DD-RSH-CAM predicts that Br on As's site in cubic BAs (F-43m) has a shortest Br–B separation, defect charge +2 of 2.26 Å, a Br displacement from the ideal lattice site, charge state +2 of 0.05 Å, a shortest Br–B separation, defect charge +1 of 2.19 Å and a Br displacement from the ideal lattice site, charge state +1 of 0.07 Å.